{"compound": "a-Si3N4 with 4.3 NH2/nm² and 4.3 NH/nm²", "system": "tetrakis(dimethylamido)molybdenum adsorbed on a full inhibitor layer of acetylacetone (enol) (bound by Hacac + NH2* → C5H7O2* + NH3; 3.4 per nm²), less one molecule per cell,, 1.16 nm² cell, gas at 10 Pa", "method": "transition-state theory on r²SCAN+rVV10", "remark": "not checked against measurements; one patch of a glass that a learned potential made; the slab has a lower form; with estimated vibrations", "log10 of the equilibrium fractional coverage by the intact molecule, ignoring reactions (250 °C)": -6.0}
{"compound": "bare TiN(100)", "system": "reaction MoCp2H2 → MoH2(C5H5)* + C5H5* (MoCp2H2 = bis(cyclopentadienyl)dihydridomolybdenum) at a full inhibitor layer of bis(dimethylamino)dimethylsilane (bound by SiMe2(NMe2)2 → SiC4H12N* + C2H6N*; 1.1 per nm²), less one molecule per cell,, 1.78 nm² cell, gas at 10 Pa", "method": "transition-state theory on optB88-vdW//r²SCAN+rVV10", "remark": "not checked against measurements; a spectator ligand has slipped on or left its metal; an unconfirmed saddle; its electronic state is in doubt; with estimated vibrations", "log10 of the net rate per site in s⁻¹, ignoring competing reactions (150 °C)": -5.2, "log10 of the net rate per site in s⁻¹, ignoring competing reactions (250 °C)": -1.7, "log10 of the net rate per site in s⁻¹, ignoring competing reactions (350 °C)": 0.6}
{"compound": "substitutional F on the O site in amorphous In-Zn-O (In:Zn = 2:1)", "system": "mean over sites, Fermi level at the conduction band minimum, against ½F2 and ½O2", "method": "HSE06", "remark": "a learned potential made the glass; not checked against measurements; only 8 of 16 sites gave a value; the sites that gave a value needn't be typical; some sites trap no further electrons; some of its traps are shallow in r2SCAN, and may ionise in a larger cell", "formation energy (charge -1) [eV]": 0.67}
{"compound": "ion-pair dissociation of gaseous SrH into Sr⁺ and H⁻ by electron impact", "method": "CCSD(T)//ωB97X-D3(BJ)", "remark": "not checked against measurements", "thermochemical threshold energy at 0 K [eV]": 6.59}
{"compound": "CO adsorbed on the (110) facet of Al3Ti with Al as the terminating layer", "method": "rev-vdW-DF2", "remark": "this method missed its lab check", "adsorption energy (negative if bound) [eV]": -1.27, "formation energy (against CH4(g), H2O(g) and H2(g)) [eV]": 1.48}
{"compound": "H⁻ + AsBr⁺ ion-pair channel of gas-phase AsHBr under electron impact", "method": "ωB97M-V//ωB97X-D3(BJ)", "remark": "not checked against measurements", "thermochemical threshold energy at 0 K [eV]": 10.69}
{"compound": "dissociation of adsorbed MoO2 into adsorbed MoO and O on O-precovered Mo(110) (10.7 O atoms per nm²)", "system": "1.12 nm² cell", "method": "harmonic transition-state theory on RPBE//rev-vdW-DF2", "remark": "the layer rearranges into a higher form than its reference, and a lower one may exist; the layer has a lower arrangement that the search missed; the barrier may be too high, as the path starts above the reactants' lowest state; the saddle has no imaginary mode on a rigid slab; the barrier may be too low, as DFT didn't follow the whole path", "log10 of the forward rate constant in s⁻¹ (200 °C)": -3.4, "log10 of the forward rate constant in s⁻¹ (300 °C)": -0.8, "log10 of the forward rate constant in s⁻¹ (400 °C)": 1.1}
{"compound": "amorphous ternary oxide containing gallium and zinc in a mole ratio of 1 to 1", "system": "O atom (neighbours Ga at 1.90 Å (which has 4 O), Zn at 1.96 Å (3 O), Zn at 1.99 Å (3 O), Zn at 2.00 Å (4 O); 2.55 Å from the defect) at an O vacancy (charge +1; the missing O was bonded to 1 Ga and 3 Zn; nearest metals Zn at 1.9 Å, Zn at 1.9 Å, Ga at 2.0 Å, Zn at 2.1 Å and Zn at 3.7 Å)", "method": "LAK on r²SCAN geometries", "remark": "a learned potential made the glass; this form is never the stable one in HSE06", "net s spin on the atom (in its PAW sphere) [electrons]": 0.007, "net p spin on the atom (in its PAW sphere) [electrons]": 0.055}
{"compound": "dissociation of SiH3OC(CH3)(CHC(CH3)(O))* into acac* and SiH3* on Si-terminated NiSi2(111)", "system": "acac: acetylacetonate", "method": "harmonic transition-state theory on RPBE//rev-vdW-DF2", "remark": "a lower, chelated state may have been missed", "log10 of the forward rate constant in s⁻¹ (200 °C)": 5.9, "log10 of the forward rate constant in s⁻¹ (300 °C)": 7.3, "log10 of the forward rate constant in s⁻¹ (400 °C)": 8.2}
{"compound": "H-covered Si(001)-2×1 with unrebonded SB steps", "system": "reaction H* + H* → H2(g) (recombinative desorption) at two neighbouring atoms of a step's edge (Ge-H and Ge-H), 4.73 nm² cell", "method": "rev-vdW-DF2//r²SCAN+rVV10", "remark": "r2SCAN+rVV10 missed its lab check on barriers; a spin crossing wasn't calculated; a state with two lone dangling bonds may have a lower, spin-polarized form; includes a rearrangement after desorption", "overall barrier (largest rise from any state to a later one, desorption included) [eV]": 1.63}
{"compound": "the gas-phase dissociation MgH⁺ → Mg⁺ + H", "method": "ωB97M-V//ωB97X-D3(BJ)", "remark": "not checked against measurements", "dissociation energy at 0 K [eV]": 1.99}
{"compound": "aqueous cleavage of the Si-N bond of Si(OSi(OH)3)(OH)2-NHSiH3 (a cluster model of nitride with silica on it) by OH⁻", "system": "3 further explicit waters, etchant at 1 mol/L, associative path", "method": "ωB97M-V/SMD//B3LYP-D4", "remark": "this method missed its lab check; in ωB97M-V/SMD it lies below a neighboring minimum, so is no barrier from that side", "Gibbs energy of the third transition state relative to the separated reactants (Si-N breaks, 25 °C) [kJ/mol]": -1.4}